Simulation summary

IrNiCuAl (110) surface [F-43m, #216], 6.2 Å slab | PBEsol (remark: doubtful: the cell's symmetry or starting geometry may have kept it from a lower structure) | surface energy: 2.20 J/m²
Zr₂Rh₂Au (100) surface [P4/mbm, #127], 7.3 Å slab | HSE06 (remark: doubtful: it includes the strain energy of another functional's geometry) | surface energy: 1.92 J/m²
PdAg3 [P63/mmc], (10-10) surface, 9.8 Å film | PBEsol | surface energy: 1.15 J/m²
Hf₅CN₄ (100) surface [C2/m, #12], 18.5 Å slab | HSEsol (remark: doubtful: it includes the strain energy of another functional's geometry) | surface energy: 2.84 J/m²
BaGeOsO6 [P312], (11-20) surface, 10.3 Å film | HSE06 | surface energy: 0.35 J/m²
Ca4BiTe2I [I4/mmm], (100) surface, 12.7 Å film | HSE06 | surface energy: 0.30 J/m²
ScV₂ (110) surface [I4/mmm, #139], 9.0 Å slab | SevenNet-l3i5 (machine-learned potential) | surface energy: 1.61 J/m²
ZrRhAs [F-43m], (110) surface, 4.3 Å film | LDA (remark: doubtful: it includes the strain energy of another functional's geometry) | surface energy: 1.93 J/m²
Y₂CoZn (110) surface [Fm-3m, #225], 4.8 Å slab | HSE06 (remark: doubtful: it includes the strain energy of another functional's geometry) | surface energy: 1.02 J/m²
Zn₃SSe₂ (100) surface [I-4m2, #119], 5.9 Å slab | HSE06 | surface energy: 0.42 J/m²
Nb₂Sn₃ (001) surface [Cmce, #64], 7.1 Å slab | HISS (remark: doubtful: it includes the strain energy of another functional's geometry) | surface energy: 1.54 J/m²
Y₂IrNiAl (100) surface [Imm2, #44], 8.3 Å slab | SevenNet-0 (machine-learned potential) | surface energy: 1.18 J/m²
wolframite-type MgMoO₄ (110) surface, 7.2 Å slab | r2SCAN+rVV10 | surface energy: 1.03 J/m²
Ni₂SnSb (11-20) surface [P-6m2, #187], 9.8 Å slab | r2SCAN | surface energy: 1.25 J/m²
Ta₄W₅ (10-10) surface [P-3m1, #164], 7.8 Å slab | r2SCAN | surface energy: 3.53 J/m²
Lu₂BiO₂ (101) surface [I4/mmm, #139], 10.9 Å slab | rMS-RPBEl (remark: doubtful: it includes the strain energy of another functional's geometry) | surface energy: 0.83 J/m²